First-principles data

Tb₃GaO₆ in Cmc2₁, No. 36 | r2SCAN meta-GGA | rms displacement at 298 K (Tb, a) 0.063 Å | rms displacement at 298 K (Tb, b) 0.065 Å | rms displacement at 298 K (Tb, c) 0.062 Å | rms displacement at 298 K (Ga, a) 0.074 Å | rms displacement at 298 K (Ga, b) 0.066 Å | rms displacement at 298 K (Ga, c) 0.058 Å
Ba₂SeS in Pmmn, No. 59 | r2SCAN+rVV10 | rms displacement at 298 K (Ba, a) 0.099 Å | rms displacement at 298 K (Ba, b) 0.102 Å | rms displacement at 298 K (Ba, c) 0.100 Å | rms displacement at 298 K (Se, a) 0.105 Å | rms displacement at 298 K (Se, b) 0.102 Å | rms displacement at 298 K (Se, c) 0.104 Å
Zr3Cu4Si6 in I4/mmm | r2SCAN meta-GGA | rms displacement at 298 K (Zr, c) 0.061 Å | rms displacement at 298 K (Zr, perpendicular to c) 0.059 Å | rms displacement at 298 K (Cu, c) 0.078 Å | rms displacement at 298 K (Cu, perpendicular to c) 0.073 Å | rms displacement at 298 K (Si, c) 0.075 Å | rms displacement at 298 K (Si, perpendicular to c) 0.070 Å
Rb₂MnU₃O₁₁ in R3̄c, No. 167 | r2SCAN+U | rms displacement at 298 K (O, c) 0.097 Å | rms displacement at 298 K (O, perpendicular to c) 0.094 Å
MnP₂O₇ in P2₁, No. 4 | r2SCAN+U | rms displacement at 298 K (Mn, a) 0.060 Å | rms displacement at 298 K (Mn, b) 0.061 Å | rms displacement at 298 K (Mn, c) 0.064 Å | rms displacement at 298 K (P, a) 0.064 Å | rms displacement at 298 K (P, b) 0.067 Å | rms displacement at 298 K (P, c) 0.071 Å
CuInO(PO₄) in Pnma, No. 62 | r2SCAN meta-GGA | rms displacement at 298 K (Cu, a) 0.092 Å | rms displacement at 298 K (Cu, b) 0.074 Å | rms displacement at 298 K (Cu, c) 0.071 Å | rms displacement at 298 K (In, a) 0.069 Å | rms displacement at 298 K (In, b) 0.068 Å | rms displacement at 298 K (In, c) 0.069 Å
LaIr₂As₂ in P4/nmm, No. 129 | r2SCAN meta-GGA | rms displacement at 298 K (La, c) 0.074 Å | rms displacement at 298 K (La, perpendicular to c) 0.073 Å | rms displacement at 298 K (Ir, c) 0.072 Å | rms displacement at 298 K (Ir, perpendicular to c) 0.072 Å | rms displacement at 298 K (As, c) 0.070 Å | rms displacement at 298 K (As, perpendicular to c) 0.069 Å
CaPt(BO3)2 in R-3 | r2SCAN meta-GGA | rms displacement at 298 K (Ca, c) 0.073 Å | rms displacement at 298 K (Ca, perpendicular to c) 0.080 Å | rms displacement at 298 K (Pt, c) 0.062 Å | rms displacement at 298 K (Pt, perpendicular to c) 0.049 Å | rms displacement at 298 K (B, c) 0.078 Å | rms displacement at 298 K (B, perpendicular to c) 0.065 Å
Ba₃AlSb₃ in Cmce, No. 64 | r2SCAN+rVV10 | rms displacement at 298 K (Sb, a) 0.112 Å | rms displacement at 298 K (Sb, b) 0.118 Å | rms displacement at 298 K (Sb, c) 0.112 Å
Sm3FeAlS7 in P63 | r2SCAN meta-GGA | rms displacement at 298 K (Sm, c) 0.095 Å | rms displacement at 298 K (Sm, perpendicular to c) 0.092 Å | rms displacement at 298 K (Fe, c) 0.096 Å | rms displacement at 298 K (Fe, perpendicular to c) 0.114 Å | rms displacement at 298 K (Al, c) 0.079 Å | rms displacement at 298 K (Al, perpendicular to c) 0.094 Å
MnTi(BO3)2 in R-3 | r2SCAN+U | rms displacement at 298 K (Mn, c) 0.077 Å | rms displacement at 298 K (Mn, perpendicular to c) 0.077 Å | rms displacement at 298 K (Ti, c) 0.066 Å | rms displacement at 298 K (Ti, perpendicular to c) 0.060 Å | rms displacement at 298 K (B, c) 0.076 Å | rms displacement at 298 K (B, perpendicular to c) 0.064 Å
poitevinite (CuSO₄·H₂O) | r2SCAN meta-GGA | rms displacement at 298 K (Cu, a) 0.092 Å | rms displacement at 298 K (Cu, b) 0.103 Å | rms displacement at 298 K (Cu, c) 0.102 Å | rms displacement at 298 K (H, a) 0.151 Å | rms displacement at 298 K (H, b) 0.184 Å | rms displacement at 298 K (H, c) 0.154 Å
Ba₃ErRu₂O₉ in P6₃/mmc, No. 194 | r2SCAN meta-GGA | rms displacement at 298 K (Ba, c) 0.097 Å | rms displacement at 298 K (Ba, perpendicular to c) 0.086 Å | rms displacement at 298 K (Er, c) 0.057 Å | rms displacement at 298 K (Er, perpendicular to c) 0.060 Å | rms displacement at 298 K (Ru, c) 0.055 Å | rms displacement at 298 K (Ru, perpendicular to c) 0.057 Å
LaBN₂ in P1̄, No. 2 | r2SCAN meta-GGA | rms displacement at 298 K (La, a) 0.074 Å | rms displacement at 298 K (La, b) 0.077 Å | rms displacement at 298 K (La, c) 0.067 Å | rms displacement at 298 K (B, a) 0.071 Å | rms displacement at 298 K (B, b) 0.079 Å | rms displacement at 298 K (B, c) 0.065 Å
BaAlSiH in P3m1, No. 156 | r2SCAN meta-GGA | rms displacement at 298 K (Ba, c) 0.099 Å | rms displacement at 298 K (Ba, perpendicular to c) 0.089 Å | rms displacement at 298 K (Al, c) 0.093 Å | rms displacement at 298 K (Al, perpendicular to c) 0.085 Å | rms displacement at 298 K (Si, c) 0.112 Å | rms displacement at 298 K (Si, perpendicular to c) 0.080 Å
BaSr₂CaTe₄ in P2/m, No. 10 | r2SCAN+rVV10 | rms displacement at 298 K (Ba, a) 0.105 Å | rms displacement at 298 K (Ba, b) 0.103 Å | rms displacement at 298 K (Ba, c) 0.107 Å | rms displacement at 298 K (Sr, a) 0.111 Å | rms displacement at 298 K (Sr, b) 0.109 Å | rms displacement at 298 K (Sr, c) 0.112 Å
Ba₃PtSe₂ in Immm, No. 71 | r2SCAN+rVV10 | rms displacement at 298 K (Ba, a) 0.107 Å | rms displacement at 298 K (Ba, b) 0.111 Å | rms displacement at 298 K (Ba, c) 0.107 Å | rms displacement at 298 K (Pt, a) 0.120 Å | rms displacement at 298 K (Pt, b) 0.130 Å | rms displacement at 298 K (Pt, c) 0.117 Å
Mn₂Ge₃O₈ in C2/m, No. 12 | r2SCAN+U | rms displacement at 298 K (O, a) 0.075 Å | rms displacement at 298 K (O, b) 0.071 Å | rms displacement at 298 K (O, c) 0.071 Å
Ag₂BiAlS₄ in Pmn2₁, No. 31 | r2SCAN meta-GGA | rms displacement at 298 K (Ag, a) 0.184 Å | rms displacement at 298 K (Ag, b) 0.192 Å | rms displacement at 298 K (Ag, c) 0.185 Å | rms displacement at 298 K (Bi, a) 0.116 Å | rms displacement at 298 K (Bi, b) 0.158 Å | rms displacement at 298 K (Bi, c) 0.162 Å
Zr2RuPtBi2 in I-42d | r2SCAN meta-GGA | rms displacement at 298 K (Bi, c) 0.069 Å | rms displacement at 298 K (Bi, perpendicular to c) 0.069 Å
ZnP₃O₉ in Cc, No. 9 | r2SCAN meta-GGA | rms displacement at 298 K (Zn, a) 0.095 Å | rms displacement at 298 K (Zn, b) 0.102 Å | rms displacement at 298 K (Zn, c) 0.094 Å | rms displacement at 298 K (P, a) 0.087 Å | rms displacement at 298 K (P, b) 0.088 Å | rms displacement at 298 K (P, c) 0.087 Å
SrPtIn in Pnma, No. 62 | r2SCAN meta-GGA | rms displacement at 298 K (Sr, a) 0.101 Å | rms displacement at 298 K (Sr, b) 0.102 Å | rms displacement at 298 K (Sr, c) 0.098 Å | rms displacement at 298 K (Pt, a) 0.098 Å | rms displacement at 298 K (Pt, b) 0.098 Å | rms displacement at 298 K (Pt, c) 0.101 Å
CsAu₃S₂ in P3̄m1, No. 164 | r2SCAN+rVV10 | rms displacement at 298 K (Cs, c) 0.184 Å | rms displacement at 298 K (Cs, perpendicular to c) 0.183 Å | rms displacement at 298 K (Au, c) 0.175 Å | rms displacement at 298 K (Au, perpendicular to c) 0.169 Å | rms displacement at 298 K (S, c) 0.172 Å | rms displacement at 298 K (S, perpendicular to c) 0.180 Å
HfCoP in Pnma, No. 62 | r2SCAN meta-GGA | rms displacement at 298 K (Hf, a) 0.052 Å | rms displacement at 298 K (Hf, b) 0.057 Å | rms displacement at 298 K (Hf, c) 0.052 Å | rms displacement at 298 K (Co, a) 0.062 Å | rms displacement at 298 K (Co, b) 0.060 Å | rms displacement at 298 K (Co, c) 0.063 Å